First-principles data

GaAs (F-43m) with Tl on 1.56% of the Ga sites (3.4×10²⁰ cm⁻³), periodic array of neutral dopants, at the undoped r2SCAN lattice, no spin-orbit coupling / DFT (r2SCAN) (remark: not checked against measurements) / v_doped/v_undoped (conduction band velocity, supercell folding corrected, at the filling level for one electron per dopant) 1 / conduction-band unfolding weight at the nominal Fermi energy for one electron per impurity 99 % / Tl character of the CB (at EF for 1 e⁻ per dopant) 1.5 % / fraction of the conduction band on the replaced host atom prior to doping, at the filling level for one electron per dopant 0.9 %
gaseous Bi(C8H18PS2)3 (C8H18PS2 has SMILES CC(C)CP(=S)([S-])CC(C)C), from the crystal with space group P21/c, 4 formula units per primitive cell / rev-vdW-DF2 / total dipole moment 0.43 D / mean Bi–S bond distance 2.823 Å
GaN (gallium(III) nitride), Wᵢ defect, charge +1, spin 1/2, about Cs symmetry, nucleus: Ga with 4 N at 1.93 to 1.96 Å, 4.01 Å from the atom with the most spin, mean of 2 alike / PBEsol on HSE06 geometries (remark: the sign means little, as η is near 1) / ⁶⁹Ga quadrupole coupling constant 9.20 MHz
diamond-cubic Ge [Fd-3m], vacancy of Ge next to interstitial H, at the measured lattice, charge -2, spin 1/2, about Cs symmetry, nucleus: Ge with 3 Ge at 2.47 to 2.54 Å and 1 H at 2.64 Å, with the most spin, mean of 2 alike / PBEsol on HSE06 geometries (remark: probably depends on the cell's size; sensitive to the k-mesh; the isotropic part lacks core polarization) / isotropic hyperfine coupling A_iso of the ⁷³Ge nucleus -115 MHz / b(⁷³Ge) (hyperfine tensor with A∥ = a + 2b) -4.34 MHz
amorphous In-Ga-Zn oxide (In:Ga:Zn = 2:3:1), Zn atom (bonded to 4 O at 1.91 to 2.03 Å), defect-free, quenched sample 6 / HSE06 on r2SCAN geometries (remark: such values missed their lab check; a learned potential made the glass) / C_Q (e²qQ/h) of ⁶⁷Zn 13.3 MHz
zircon-type hafnium orthosilicate, Ag(Hf) defect / DFT (r2SCAN) (remark: this charge state isn't settled) / Bader charge of the Ag atom in charge state +1 1.48 e / Bader charge of the Ag atom in charge state 0 1.47 e / Bader charge of the Ag atom in charge state -1 1.38 e / Bader charge of the Ag atom in charge state -2 1.20 e / Bader charge of the Ag atom in charge state -3 0.74 e
H2O2 adsorbed on Mo(110) precovered with 10.7 O per nm², 1.12 nm² cell / rev-vdW-DF2 (remark: an adsorbed state may be short-lived; the layer has a lower arrangement that the search missed) / net Bader charge of the adsorbate 0.03 e / ΔΦ (after minus before adsorption) -0.57 eV / maximum harmonic vibrational wavenumber of the adsorbate 3517 cm^-1
amorphous In-Zn oxide (In:Zn = 1:3), O atom (bonded to 1 In and 3 Zn; 3.64 Å from the defect) at interstitial H (charge -1; as a hydroxyl; nearest metals In at 2.6 Å, Zn at 2.7 Å, In at 2.7 Å, Zn at 2.9 Å and Zn at 2.9 Å) / DFT (r2SCAN) (remark: not checked against measurements; a learned potential made the glass; it may ionize in a larger cell; metals trap two of the electrons, and in HSE06 such forms are almost never as stable as charge +1; includes a lasting rearrangement of the glass; without the cell's charged background, about 0.2 eV higher per unit of positive charge; with the core hole its sign may differ) / initial-state ΔBE(O 1s) vs. the O mean in the defect-free film 0.35 eV / O 1s BE shift (initial state only, same atom, defective minus pristine) 0.24 eV
the reaction N2H4* → 2 NH2* on Ir(111) precovered with 1.9 hfac per nm², 1.61 nm² cell, hfac: hexafluoroacetylacetonate / optB88-vdW//rev-vdW-DF2 (remark: the same calculation in rev-vdW-DF2 missed its lab check on clean surfaces' barriers; the barrier may be too low, as DFT didn't follow the whole path; any barrier to entering the layer is left out) / transition-state energy relative to the gas-phase reactant -1.86 eV
diamond cubic Si [Fd-3m], Ge on Si's site next to Se on Si's site, charge +1, spin 1/2, about C3v symmetry / hybrid DFT (HSE06) (remark: probably depends on the cell's size) / total germanium spin population 0.14 electrons / total selenium spin population 0.03 electrons / total silicon spin population 0.83 electrons
W-doped rutile GeO₂ (P42/mnm) with 6.25% of the Ge sites substituted (2.2×10²¹ cm⁻³), periodic array of neutral dopants, at the undoped r2SCAN lattice, site symmetry mmm, no spin-orbit coupling / LAK on r2SCAN geometries (remark: the same calculation in HSE06 missed its lab check; another form is close in energy, and other methods may prefer it; other states lie between the host-like edges) / calculated doping-induced band gap change between the host-like band edges 0.293 eV
InGaZnO4 [P2/m], W on In's site next to interstitial F, with its cations ordered, on the In site with 6 O neighbours at a mean 2.19 Å, net spin 0 μB at charge +2 and 1 μB at charge +1, in a metastable form at charge +1 / DD-r2SCAN (remark: such barriers missed their lab check, and real ones can be far lower) / Eb (Marcus), electron capture, q = +2 0.00 eV / classical hole capture barrier at charge +1 from the configuration coordinate diagram 0.81 eV / activation barrier for capture of a hole at charge +1, Marcus model 0.59 eV